With r2SCAN, we obtain for the (001) surface of MgB8H6 (C2/m) a specific surface energy of 0.2 J/m2.
With r2SCAN, we obtain for a (010)-oriented surface of nickel beryllium silicide (Ni$_{2}$BeSi) (P2$_{1}$) (non-spin-polarized) a specific surface energy of 2.1 J/m2.
With r2SCAN, we obtain for a (0001)-oriented surface of cesium silver iodide (Cs$_{3}$AgI$_{2}$) (P$\bar{3}$m1) a specific surface energy of 0.1 J/m2.
With r2SCAN, we obtain for a (010)-oriented RbK2LiGe3Si surface (P212121) a specific surface energy of 0.3 J/m2.
With r2SCAN, we obtain for a (10$\bar{1}$)-oriented surface of tin germanide (SnGe) (P2$_{1}$/m) a specific surface energy of 0.8 J/m2.
Calculations on the Nb$_{6}$Mn$_{6}$ZnGaSi$_{4}$(100) surface (C2/m) with r2SCAN yield a specific surface energy of 2.2 J/m2.
Calculations on the Tl$_{2}$Sb$_{2}$SeS$_{3}$(101) surface (P$\bar{1}$) with r²SCAN+rVV10 (remark: perhaps lowered by a distortion) yield a specific surface energy of 0.3 J/m2.
With r²SCAN+rVV10, we obtain for a (21$\bar{3}$0)-oriented surface of thallium silver cadmium telluride (TlAgCd$_{2}$Te$_{3}$) (P6$_{3}$/mmc) a specific surface energy of 0.3 J/m2.